{"formula": "orthorhombic Cu3Sn(100)", "sg": "No. 59", "case": "D0a structure, axes b < c < a, 16.4 Å slab, with a stepped cut in a cell of 4.28 × 9.56 Å, for the Cu atom 1.05 Å below the outermost atom", "xc": "r2SCAN", "Bader effective charge Q [e]": -0.10, "d_min(Cu-Cu) [angstrom]": 2.408}
{"formula": "cubic indium arsenide(111)", "sg": "No. 216", "case": "step-cut slab, t = 21.2 Å, 2D cell parameters 8.64 Å, 8.64 Å and 60°, In atom nearest the vacuum on one side", "xc": "r2SCAN", "remark": "may depend on the slab's thickness", "Bader charge (lower of 2 distinct values) [e]": 0.69, "Bader atomic charge (maximum of 2 unique values) [e]": 0.70, "d_min(In–As), lower of 2 distinct values [angstrom]": 2.598, "nearest-neighbor In–As distance (larger of 2 distinct values) [angstrom]": 2.709}
{"formula": "cubic strontium titanate(110)", "sg": "No. 221", "case": "cubic perovskite structure, 16.6 Å slab, with a stepped cut in a cell of 5.52 × 7.81 Å, for the outermost O atom", "xc": "r2SCAN", "remark": "in r2SCAN the structure is unstable, or nearly so, even before it's strained; may depend on the slab's thickness", "Bader effective charge Q [e]": -1.19, "nearest O–Ti separation [angstrom]": 1.749}